Task: estimate the DFT-r2SCAN result for hexagonal PdSc2Si3 (P63/mmc).
Answer: bulk elastic modulus 118 GPa

Q: What does DFT-r2SCAN give for tetragonal In2CuPS2 (I-4m2)?
A: The bulk elastic modulus is 71 GPa.